Simulation summary

* trigonal ordered Zr₀.₅Ti₀.₂₅Hf₀.₂₅N [P3m1, #156]: HISS computed band gap 0.00 eV
* BeO [P42/mnm]: HSE06 computed band gap 9.05 eV [experiment: BeO (P63mc): band gap = 10.4 eV]